First-principles data

We ran r2SCAN on SmRu2Si2 (I4/mmm, No. 139) and found that its volume is 16.9 Å³ per atom. We ran PBEsol on K2VH7 (P3m1, No. 156) and found that its computed least direct gap is 2.11 eV. When Ba2MnZn2P2O2 (I4/mmm) is calculated with r2SCAN, the volume is 18.5 Å³ per atom. We ran r2SCAN on CeWC2 (Pnma, No. 62) and found that its volume is 13.5 Å³ per atom. When Sr4Bi2O (I4mm) is calculated with r2SCAN+rVV10, the computed band gap is 1.23 eV. We ran r2SCAN on Ni3PtO6 (R3) and found that its magnetic moment is 0.00 μB per atom. We ran r2SCAN on the (10-11) facet of ZrNbP (P63mc, No. 186) and found that its surface energy is 1.98 J/m². When Rh2TaSbO8 (Cmm2, No. 35) is calculated with r2SCAN, the computed band gap is 0.90 eV.